HSE gives a single H trapped at an O vacancy in amorphous In–Al–O with an In:Al cation ratio of 2:1 (remark: a learned potential made the glass; not checked against measurements; leaves out levels buried in the valence band; some of its traps are shallow in r2SCAN, and may ionise in a larger cell) a standard deviation across sites of the occupied Kohn–Sham defect state energy, in the -1 charge state of 0.39 eV.
r²SCAN predicts that an O atom (bonded to 4 In at 2.22 to 2.47 Å) in amorphous indium-zinc oxide (1:2 In:Zn) (defect-free quenched configuration #7) (remark: such values missed their lab check; a learned potential made the glass) has a ¹⁷O quadrupole coupling constant (C_Q) of -1.91 MHz and a quadrupole asymmetry parameter η of 0.57.
RPBE on r2SCAN geometries predicts that interstitial In in W2C (P-31m) (remark: not checked against measurements) has a solution energy of In relative to bulk In of 8.01 eV.
HSE gives an O dopant on a C site paired with a Sc dopant on a Si site in 4H-SiC (4H polytype, charge 0, spin 1/2, on the hexagonal site of C and the quasi-cubic site of Si, about C1 symmetry, nucleus: C with 4 Si at 1.86 to 1.89 Å, 1.86 Å from the atom with the most spin, the lower in isotropic coupling's size of 2 such) a ¹³C isotropic hyperfine parameter a_iso of 21.8 MHz, a ¹³C anisotropic hyperfine parameter b (A∥ = a + 2b) of 5.24 MHz, a net unpaired spin inside the atomic Voronoi polyhedron of 0.058 electrons, a Ns↑ − Ns↓ in the atom's PAW sphere of 0.003 electrons and a net p-electron spin within the atom's projector augmented-wave sphere of 0.021 electrons.
LAK with a full core hole on r2SCAN geometries gives an O atom (neighbours Ga at 1.82 Å (which has 4 O), Zn at 1.89 Å (3 O), Ga at 1.91 Å (4 O); 2.81 Å from the defect) at an O vacancy (charge 0; the missing O was bonded to 2 Ga and 1 Zn; nearest metals Zn at 1.4 Å, Ga at 1.7 Å, Ga at 3.0 Å, Ga at 3.1 Å and Ga at 3.4 Å) in amorphous gallium-zinc oxide (1:1 Ga:Zn) (smeared by 1 eV, energy axis anchored to the peak position measured for ZnO) (remark: not checked against measurements; a learned potential made the glass) an absolute height of the 1st of 4 peaks in the oxygen K-edge absorption spectrum of 0.78 Mb, an O K-edge absorption cross section at the 2nd of 4 peaks of 0.91 Mb, an O K-edge absorption cross section at the 3rd of 4 peaks of 1.00 Mb and an O K-edge XAS intensity at the top of peak 4 of 4 (as a cross section) of 0.37 Mb.
RPBE//r2SCAN+rVV10 gives the reaction Ti(SCH3)3* + CH3SH(g) → Ti(SCH3)4* + H* (on O) at a top Ti atom (originally bonded to 5 O) on clean (110) facet of rutile-structured TiO2 (A = 1.15 nm² per surface cell) (remark: not checked against measurements; a state may be metastable; sensitive to the slab's thickness) a ligand-uptake reaction energy of 0.43 eV.
r²SCAN predicts that Ti substituting for Mo at the (211) twin boundary in C11b MoSi2 (one segregated atom for every 0.85 nm² of boundary) (remark: not checked against measurements) has a segregation energy at the most stable site, relative to a substitutional site in bulk MoSi2 (negative = favorable segregation) of -0.59 eV.
DD-PBE0 on HSE06 geometries predicts that a Mg dopant on an In site paired with P on the In site in cubic InP (No. 216) (charge 0, spin 1/2, about C1 symmetry, nucleus: In with 4 P at 2.54 to 2.61 Å, 6.43 Å from the atom with the most spin) has a net unpaired spin inside the atomic Voronoi polyhedron of 0.017 electrons.
r2SCAN+rVV10 gives the reaction Ge-H* + ZnEt2 → Ge-Et* + ZnHEt (ligand's swap with surface hydrogen) on 2×1-reconstructed Ge(100) with each dimer atom terminated by one H (lateral cell area of 1.28 nm²) (remark: not checked against measurements) an adsorption energy prior to reaction, negative for binding of -0.58 eV, a reaction energy from separated reactants to separated products of -0.21 eV, an E(separated products, best site found) − E(separated reactants) of -0.27 eV, a ΔE_rxn from the separated reactants to the adsorbed products, prior to desorption of -0.71 eV and an E_des (product) of 0.50 eV.
G0W0@ωB97X-D3(BJ)//ωB97X-D3(BJ) predicts that gaseous Sn(dmamp)2 (name: bis(1-dimethylamino-2-methyl-2-propoxo)tin) (remark: not checked against measurements) has a binding energy of the occupied level numbered 14 from the HOMO, degenerate sets counted once of 14.7 eV, a binding energy of the occupied level numbered 15 from the HOMO, degenerate sets counted once of 15.0 eV, a binding energy of the occupied level numbered 16 from the HOMO, degenerate sets counted once of 16.1 eV, a binding energy of the occupied level numbered 17 from the HOMO, degenerate sets counted once of 16.6 eV, a binding energy of the occupied level numbered 18 from the HOMO, degenerate sets counted once of 17.8 eV and a binding energy of the occupied level numbered 19 from the HOMO, degenerate sets counted once of 19.9 eV.
r2SCAN+rVV10 on rescaled PBEsol geometries gives a Co(501) slab (No. 225) (non-reconstructed, misoriented from the (100) plane) (remark: not checked against measurements) a vacuum work function of 4.3 eV. When Co (fcc, Fm-3m) is measured, the work function is 5 eV.
LAK on r2SCAN geometries gives an O atom (neighbours Ga at 1.82 Å (which has 4 O), Ga at 1.88 Å (4 O), In at 2.22 Å (6 O); 1.54 Å from the defect) at an O vacancy with one H 4.4 Å away (charge +1; as H on metal; the missing O was bonded to 2 Ga and 1 Zn; the metals nearest to the vacant site are Ga at 1.8 Å, Ga at 2.0 Å, Zn at 2.7 Å, Zn at 2.9 Å and Zn at 3.2 Å) in amorphous InGaZnO4 (cooled at 3 K/ps) (remark: such values missed their lab check; a learned potential made the glass) a ¹⁷O quadrupole coupling constant (C_Q) of 3.33 MHz and a quadrupole asymmetry parameter η of 0.45.
harmonic transition-state theory on r2SCAN+rVV10//rev-vdW-DF2 predicts that the formation of Al(CH3)2* and Cl* from Al(CH3)2Cl* on the Al/Rh-terminated RhAl(110) slab with Al preadsorbed at an areal density of 15.8 nm⁻² (lateral cell area: 1.01 nm²) (remark: the same calculation in rev-vdW-DF2 missed its lab check on clean surfaces' barriers; the surface itself rearranges; may be too fast, as any rise to the separated fragments isn't counted) has a log10 k_fwd (s⁻¹) at 200 °C of 10.2, a log10 k_fwd (s⁻¹) at 300 °C of 10.8, a log10 k_fwd (s⁻¹) at 400 °C of 11.2 and a log10 of the reactive sticking probability at 300 °C of 0.0.
ωB97M-V/SMD//B3LYP-D4 predicts that Si–O bond cleavage in Si(OH)3-OH by F⁻ in aqueous solution (2 additional explicit H₂O, etchant at 1 mol L⁻¹, associative reaction path) (remark: this method missed its lab check; the change with temperature is unreliable) has an effective activation Gibbs energy at 80 °C (maximum rise above the lowest preceding minimum, reactants included) of 73.0 kJ/mol and a log10 of the pseudo-first-order Eyring rate constant per bond in s⁻¹ at 80 °C and 1 mol/L etchant of 2.1.
binary-encounter-Bethe (BEB) theory on Hartree-Fock orbitals with an ωB97M-V threshold gives gaseous GaCl3(PH3) (name: trichloro(phosphine)gallium) (remark: this method missed its lab check) a maximum of the total ionization cross section σ_ion(E) for electron collisions of 16.1 Å².
PBE0-D3(BJ)/SMD//B3LYP-D4 with no outer waters predicts that the aqueous conversion of [Bi(H3SiO4)(OH)(H2O)5]⁺ (distorted pentagonal bipyramidal, singlet, ligand bound by 1 O, protonated at O ×3) to [Bi(H3SiO4)(OH)(H2O)3]⁺ (square pyramidal, singlet, ligand bound by 1 O, protonated at O ×3) (balanced by liquid water; ligand, in any protonation state: silicate) (remark: not checked against measurements) has a standard-state Gibbs free energy change (25 °C) of -18.6 kJ/mol.